Crystal, Symmetry, Case, Theory, Remark, Substitution energy E_sub [eV]
monoclinic Ga₅Al₂PAs₆, "Cm, No. 8", "Sn atom occupying an Al lattice site (site 2 of 2), 1 out of 6", PET-OMat-S (machine-learned potential), -, 1.2
hexagonal TaSnS₂, "P6₃/mmc, No. 194", "I atom occupying a S lattice site, 1 out of 16", GGA-PBE, doubtful, 1.7
tetragonal scheelite BiVO₄, -, "Pb atom occupying a Bi lattice site, 1 out of 4", PET-OMAD-S (machine-learned potential), -, 1.2
cubic NbO, "Pm3̄m, No. 221", "Bi atom occupying a Nb lattice site, 1 out of 12", SCAN, doubtful: it includes the strain energy of another functional's geometry, 4.6
trigonal Sn₃SeTe₂, "P3̄m1, No. 164", "P atom occupying a Se lattice site, biaxial ε∥ = -0.75% in (0001) ({111} in cubic indices), 1/4 substitution", r2SCAN+rVV10, doubtful: it includes the strain energy of another functional's geometry, 0.9
half-Heusler LiZnP, -, "Mg atom occupying a Li lattice site, 1 out of 16", r²SCAN, -, 2.1
rock-salt TiN, -, "vanadium atom occupying a Ti lattice site, 1 out of 16", PET-MAD-S 1.6 (machine-learned potential), -, 1.5
beta-AuSe, "C2/m, No. 12", "Cl atom occupying a Se lattice site, 1 out of 18", PBE+D3(BJ), -, 0.3
In3As2Sb, P3m1, "Ge substituting for Sb, 1 in 4", GGA-PBEsol, -, 0.5
trigonal In₂GaAsSb₂, "P3m1, No. 156", "Te atom occupying a Sb lattice site (next to 1 Ga and 3 In), 1 out of 12", PW91, doubtful: it includes the strain energy of another functional's geometry, -0.2
hexagonal LiHg₃, "P6₃/mmc, No. 194", "Ag atom occupying a Li lattice site, 1 out of 6", GGA-PBEsol, doubtful: it includes the strain energy of another functional's geometry, 0.9
orthorhombic FeNiB₂, "Pmn2₁, No. 31", "S atom occupying a B lattice site (next to 2 B, 3 Fe and 4 Ni), 1 out of 16", GGA-PBE, -, 2.8
C15 CaAl₂, -, "Cd atom occupying an Al lattice site, 1 out of 32", r2SCAN+rVV10, doubtful, 0.4
monoclinic Ge₃Si₃N₈, "C2, No. 5", "Ga atom occupying a Si lattice site (site 2 of 2), 1 out of 6", PET-OMat-S (machine-learned potential), -, 2.4
hexagonal K₂Be₂AsP, "P6̄m2, No. 187", "Te atom occupying an As lattice site, 1 out of 4", GGA-PBEsol, -, 0.6
CuS, P42/mmc, "Al substituting for Cu, 1 in 16", DFT-LDA, doubtful: it includes the strain energy of another functional's geometry, -1.3
tetragonal KAu₄Sn₂, "I4/mcm, No. 140", "Na atom occupying a K lattice site, 1 out of 4", GGA-PBE, doubtful, 0.3
rhombohedral ThB₂C, "R3̄m, No. 166", "P atom occupying a B lattice site, 1 out of 12", r²SCAN, -, 0.9
monoclinic RuCo₄Si₁₀, "C2/m, No. 12", "Fe atom occupying a Co lattice site (site 1 of 2), 1 out of 8", DFT-LDA, doubtful: it includes the strain energy of another functional's geometry, 0.5
trigonal Ta₂SSe₃, "P3m1, No. 156", "Br atom occupying a Se lattice site (site 3 of 3), 1 out of 12", r²SCAN, doubtful: it includes the strain energy of another functional's geometry, -0.5
GeSi4C5, P3m1, "Ga substituting for Si (site 2 of 4), 1 in 16", optB86b-vdW, doubtful: it includes the strain energy of another functional's geometry, 2.3
C, -, "B substituting for C in a sheet, 1 in 32", GGA-PBEsol, -, 1.2
galena (PbS), "Fm3̄m, No. 225", "In atom occupying a Pb lattice site, 1 out of 16", GGA-PBE, doubtful, 0.6
hexagonal Ba₄Nb₂O₉, "P6₃/m, No. 176", "Pb atom occupying a Ba lattice site (site 3 of 3), 1 out of 8", MACE-MPA-0 (machine-learned potential), -, 3.4
trigonal Ga₅AlN₆, "P3m1, No. 156", "P atom occupying a N lattice site (site 2 of 6), 1 out of 24", GGA-PBEsol, -, 2.7
monoclinic MgCd₂Se₃, "P2₁, No. 4", "In atom occupying a Mg lattice site, 1 out of 4", SevenNet-0 (machine-learned potential), -, 1.4
trigonal HfSe₂, "P3̄m1, No. 164", "Cl atom occupying a Se lattice site, 1-in-18 doping, with -0.75% equibiaxial strain parallel to (0001)", MS2, doubtful: it includes the strain energy of another functional's geometry, -0.5
hexagonal Nb₂MoN₃, "P6̄m2, No. 187", "C atom occupying a N lattice site (next to 3 Mo and 3 Nb), 1 out of 12", GGA-PBE, doubtful: it includes the strain energy of another functional's geometry, 0.6
trigonal WMoS₂Se₂, "P3m1, No. 156", "P atom occupying a S lattice site (next to 3 Mo), 1-in-8 doping, with -1.5% equibiaxial strain parallel to (0001)", PBE+D3(BJ), -, 1.7
BiSbSTe₂, -, "Pb atom occupying a Bi lattice site in a sheet, 1 out of 4", MACE-MPA-0 (machine-learned potential), -, 0.0
orthorhombic Ti₂WMoSi₄, "Pmm2, No. 25", "Zr atom occupying a Ti lattice site (next to 6 Si, 2 Ti and 4 W), 1 out of 8", MS2, doubtful: it includes the strain energy of another functional's geometry, 0.5
InGaPSb, R3m, "Zn substituting for In, 1 in 7", GGA-PBE, -, -0.3